Computed values

compound  space group  system  method  result  experiment
Rb12GaGe4VS18  Cm  -  r²SCAN+rVV10  theoretical density 3.11 g cm⁻³; energy relative to competing phases 19 meV atom⁻¹; cohesive energy 3.67 eV/atom  -
NiSe  P4/nmm, No. 129  -  r²SCAN+rVV10  theoretical density 6.43 g cm⁻³; cohesive energy 4.07 eV/atom; total DOS at the Fermi energy 0.571 per eV per atom  NiSe (mäkinenite, R3m): density = 7.23 g/cm³; NiSe (phase not stated): cohesive energy = 3.77 eV per atom (heats of formation)
Al2O2(CO3)  C2/c  -  r²SCAN+rVV10  theoretical density 3.00 g cm⁻³; energy relative to competing phases 64 meV atom⁻¹; cohesive energy 6.24 eV/atom  -
LuCuO3  R3c, No. 161  -  r²SCAN+U  theoretical density 8.79 g cm⁻³  -
Fe2Al5Ge3  Cm, No. 8  -  r²SCAN  theoretical density 4.67 g cm⁻³; energy relative to competing phases 198 meV atom⁻¹; cohesive energy 3.86 eV/atom; total DOS at the Fermi energy 0.32 per eV per atom  -
BaMn2Sb2  I4/mmm, No. 139  -  r²SCAN+rVV10  theoretical density 5.89 g cm⁻³; energy relative to competing phases -83 meV atom⁻¹; cohesive energy 3.68 eV/atom  -
MgTaSbO6  P-31m  -  r²SCAN+rVV10  theoretical density 6.77 g cm⁻³; energy relative to competing phases 85 meV atom⁻¹; cohesive energy 5.86 eV/atom  -
AgCuCdSiSe4  I-4, No. 82  -  r²SCAN  theoretical density 5.45 g cm⁻³; energy relative to competing phases 11 meV atom⁻¹; cohesive energy 3.28 eV/atom  -
CaF2  Fm-3m, No. 225  -  r²SCAN  theoretical density 3.22 g cm⁻³; cohesive energy 5.53 eV/atom  density = 3.18 g/cm³ (cubic, 293 K), cohesive energy = 1548 kJ/mol (enthalpy of atomization)
TmFePd6  P4/mmm  -  r²SCAN  theoretical density 11.56 g cm⁻³; energy relative to competing phases 19 meV atom⁻¹; total DOS at the Fermi energy 0.46 per eV per atom  -
La4CuP4O  Cm  -  r²SCAN+rVV10  theoretical density 5.45 g cm⁻³; energy relative to competing phases 43 meV atom⁻¹; cohesive energy 5.67 eV/atom; total DOS at the Fermi energy 0.06 per eV per atom  -
V2AlAs3  Amm2  -  r²SCAN+rVV10  theoretical density 5.29 g cm⁻³; cohesive energy 4.31 eV/atom; total DOS at the Fermi energy 0.297 per eV per atom  -
Ca4MgO5  R-3m, No. 166  spin-unpolarized  r²SCAN+U  theoretical density 3.42 g cm⁻³  -
MnF2  Pbcn, No. 60  -  r²SCAN+U  theoretical density 3.99 g cm⁻³; energy relative to competing phases -210 meV atom⁻¹  density = 3.99 g/cm³ (orthorhombic high-pressure phase (II), X-ray density, X-ray diffraction)
FeSc2TaS6  F222, No. 22  -  r²SCAN+rVV10  theoretical density 4.41 g cm⁻³; energy relative to competing phases 113 meV atom⁻¹; cohesive energy 5.50 eV/atom; total DOS at the Fermi energy 0.20 per eV per atom  -
Ni2MnGeO6  R3  -  r²SCAN+U  theoretical density 5.92 g cm⁻³; energy relative to competing phases 16 meV atom⁻¹  -
K2Nb3SbO11  P1  -  r²SCAN  theoretical density 5.10 g cm⁻³; cohesive energy 5.77 eV/atom  -
Sr2InAlO5  Pbcm, No. 57  -  r²SCAN  theoretical density 5.16 g cm⁻³; energy relative to competing phases 12 meV atom⁻¹; cohesive energy 5.47 eV/atom  -
CoAlBO4  Pnma, No. 62  -  r²SCAN+U  theoretical density 4.33 g cm⁻³; energy relative to competing phases 22 meV atom⁻¹  -
Bi2PoTe2  R-3m, No. 166  -  rev-vdW-DF2  theoretical density 8.24 g cm⁻³; energy relative to competing phases 16 meV atom⁻¹; total DOS at the Fermi energy 0.00 per eV per atom  -
NiVF4  P21/c, No. 14  -  r²SCAN+U  theoretical density 4.36 g cm⁻³; energy relative to competing phases 53 meV atom⁻¹  -
CaMnS2  C2/c, No. 15  -  r²SCAN+rVV10  theoretical density 3.30 g cm⁻³; cohesive energy 4.69 eV/atom  -
GeSb4Se4  R-3m, No. 166  -  r²SCAN+D4  theoretical density 5.71 g cm⁻³; energy relative to competing phases 44 meV atom⁻¹; total DOS at the Fermi energy 0.00 per eV per atom  -
Li2AuSb  F-43m, No. 216  -  r²SCAN+rVV10  theoretical density 7.94 g cm⁻³; energy relative to competing phases -1 meV atom⁻¹; cohesive energy 3.01 eV/atom; total DOS at the Fermi energy 0.05 per eV per atom  -